Simulation summary

r²SCAN gives the La-Fe-Sn compound LaFeSn<sub>3</sub> in I4mm, no. 107 a net magnetization of 0.13 T and an electron spin polarisation at ε<sub>F</sub> of -20 %.